DFT results

Ac1 Fe1 O3 (space group Imma)
functional: HSE06
calculated minimum direct energy gap: 3.75 eV